According to HSE06 on r²SCAN+rVV10 geometries, an isolated slab with 6 metal-atom layers built from bulk P21/c ZrO$_{2}$ in the (010) orientation (without adsorbed species) (remark: this method missed its lab check; the k-mesh can miss a band edge) has an ionization energy from the bulk VBM averaged over both surfaces of 8.83 eV.

According to r²SCAN+rVV10, atomic Br adsorbed on bare anatase TiO2(101) (surface coverage 0.86 /nm²) has a shortest adsorbate–surface Br–Ti distance of 2.73 Å.

According to transition-state theory on HSE06-D3(BJ)//r²SCAN+rVV10, the reaction Si3H8(g) → SiH(SiH3)2* + H* (dissociative adsorption) at two bonded surface atoms (bare Si and bare Si) on otherwise H-covered Si(110) (1.25 nm² cell) (remark: r2SCAN+rVV10 missed its lab check on barriers) has a log10 r (r in s⁻¹ per free site), from the gas phase at 1 Torr and 400 °C of 3.5, a log10 r (r in s⁻¹ per free site), from the gas phase at 1 Torr and 600 °C of 2.9, a log10 r (r in s⁻¹ per free site), from the gas phase at 1 Torr and 800 °C of 2.5, a log10 r (r in s⁻¹ per free site), from the gas phase at 1 Torr and 1000 °C of 2.3, a lg(k/s⁻¹), adsorbed state → TS, at 400 °C of 10.0 and a lg(k/s⁻¹), adsorbed state → TS, at 600 °C of 10.6.

According to r²SCAN-D4//ωB97X-D3(BJ), the gas-phase dissociative ionization e⁻ + BH3(NCMe) → BH2(NCMe) + H⁺ + 2 e⁻ (NCMe: acetonitrile) (remark: not checked against measurements) has a thermochemical threshold at 0 K of 16.58 eV.

According to DFT-r2SCAN, a Zn atom (bonded to 4 O; 3.76 Å from the defect) at interstitial H (charge +1; as a hydroxyl; nearest metals Zn at 2.3 Å, Zn at 2.4 Å, Zn at 2.5 Å, Zn at 2.8 Å and Zn at 3.2 Å) in amorphous Ga-Zn mixed oxide with a molar Ga-to-Zn ratio of 1:1 (remark: not checked against measurements; a learned potential made the glass; without the cell's charged background, about 0.2 eV higher per unit of positive charge; with the core hole its sign may differ) has a Zn 1s binding energy shift in the initial-state approximation, relative to the Zn mean in the pristine film of -0.27 eV and an initial-state Zn 1s core-level binding energy shift relative to the same atom in the defect-free structure of 0.07 eV.

According to ωB97X-D3(BJ), gaseous RhBr4⁻ (triplet, anion of: rhodium tetrabromide) (remark: a ground state's spin is unsure) has a distance from central Rh to ligand Br of 2.395 Å, a smallest ∠(Br–Rh–Br) of 95 degrees and a largest bromine–rhodium–bromine bond angle of 147 degrees.

At the DFT-r2SCAN level, copper impurity at the CSL Σ7 (21$\bar{3}$0)[0001] symmetric tilt boundary in close-packed hexagonal ruthenium (one segregated atom for every 0.61 nm² of boundary) (remark: not checked against measurements; the host has moments that may be an artifact) shows a solute energy at the most stable free-surface site on either side of the fracture, relative to substitutional solution in bulk Ru (negative = segregates) of -1.42 eV.

At the HSE06 on r²SCAN geometries level, an O atom (bonded to 3 In and 2 Zn; 3.05 Å from the defect) at an O vacancy (charge 0; the missing O was bonded to 3 In; nearest metals In at 1.6 Å, In at 2.0 Å, In at 2.3 Å, In at 3.6 Å and In at 3.6 Å) in amorphous In-Zn oxide (In:Zn = 2:1) (remark: such values missed their lab check; a learned potential made the glass; it may ionize in a larger cell) shows a ¹⁷O C_Q of -3.24 MHz.